Computed values

[SevenNet-l3i5 (machine-learned potential)] Ga3AlP3Sb (Amm2), point defect Zn_Al, 1 of 4 replaced: substitutional energy = 0.33 eV
[HSE06] CsTaP2O8 (C2/m), neutral P interstitial, 48-atom cell: computed energy gap between occupied and unoccupied states = 2.032 eV, total spin magnetic moment of the cell = 1 μ_B, maximum atom-resolved spin moment = 0.212 μ_B
[r2SCAN+rVV10] RuPtNi2Al4 (P4mm), (110) slab, slab thickness = 6.4 Å: electron work function = 4.86 eV
[HSE06] InGa2P2As (Pmm2): computed largest energy gap near the Fermi level = 1.585 eV, computed energy gap between occupied and unoccupied states = 1.585 eV